r2SCAN meta-GGA gives Zr4Al3C6 [P63/mmc] a Zr 4d projected DOS at the Fermi level (states/eV per Zr atom) of 0.15, an Al 3p projected DOS at the Fermi level (states/eV per Al atom) of 0.005 and a C 2p projected DOS at the Fermi level (states/eV per C atom) of 0.044.

r2SCAN meta-GGA predicts that Mg₂PtAu₄ [I4/mmm, No. 139] has an interband part of Im ε(ω) at a photon energy of 0.5 eV of 52, an interband part of Im ε(ω) at a photon energy of 0.75 eV of 43, an interband part of Im ε(ω) at a photon energy of 1 eV of 51, an interband part of Im ε(ω) at a photon energy of 1.25 eV of 45, an interband part of Im ε(ω) at a photon energy of 1.5 eV of 41 and an interband part of Im ε(ω) at a photon energy of 2 eV of 19.

HSE06 hybrid DFT predicts that Rb3UPu2S6 [C2/m] has a computed band gap of 0.76 eV.

r2SCAN meta-GGA predicts that V₆Mo₅Al [Immm, No. 71] has a N(EF) of 0.69 per eV per atom.

r2SCAN+U gives Zn₃FeInO₆ [R3m, No. 160] a me* of 1.20 m0.

r2SCAN meta-GGA gives neodymium oxytungstate (Nd₂WO₆) [P2₁2₁2₁, No. 19] a mh* along a of 9.4 m0, a hole effective mass along the c axis of 17 m0 and a m*h,b of 21 m0.

r2SCAN shifted to the HSE06 gap predicts that Ba₂V₄Te₃O₁₈ [C2/c, No. 15] has an absorption threshold for vertical transitions at α = 1 μm⁻¹ of 4.25 eV, a computed optical absorption onset relative to Eg of 0.05 eV, an absorption threshold for vertical transitions at α = 10 μm⁻¹ of 4.33 eV, an absorption coefficient at 589 nm from direct transitions of 0.00 per μm and a theoretical maximum power conversion efficiency of a 0.5 μm thick solar cell from direct absorption of 0.0 %.

r2SCAN meta-GGA gives pyrochlore holmium tin oxide a n(Ho 5d) per atom summed over filled states of 1.1, a Ho 5d-band center vs. VBM (occupied states) of -2.54 eV, a n(Sn 5s) per atom summed over filled states of 0.6, a Sn 5s-band center vs. VBM (occupied states) of -6.19 eV, a n(Sn 5p) per atom summed over filled states of 0.9 and a Sn 5p-band center vs. VBM (occupied states) of -3.67 eV.

r2SCAN meta-GGA gives CuGeF6 [P-1] a bulk/shear modulus ratio of 1.28, a longitudinal speed of sound of 4.13 km s⁻¹, a sound velocity vT (shear mode) of 2.56 km s⁻¹, a Debye sound velocity vD of 2.82 km s⁻¹, a TD of 370 K and a κ_min of 1.0 W/(m·K).

r2SCAN+rVV10 predicts that Y₆Sn₂TeSe₃ [C2/m, No. 12] has a C44 of 68.9 GPa, a C55 of 33.7 GPa, a C66 of 32.9 GPa, a C15 of 17.1 GPa, a C25 of -10.0 GPa and a C35 of -7.9 GPa.

r2SCAN+U gives Mg₆CoMnO₈ [P4/mmm, No. 123] a volume of 9.6 Å3/atom.

r2SCAN shifted to the HSE06 gap predicts that K₂Pb(BO₃)₂ [R3̄m, No. 166] has a refractive index in the long-wavelength limit of 1.77, an electronic dielectric constant of 3.13, a n at 589 nm of 1.81, a long-wavelength refractive-index anisotropy of 0.087, a birefringence Δn at 589 nm of 0.110 and an absorption threshold for vertical transitions at α = 1 μm⁻¹ of 3.48 eV.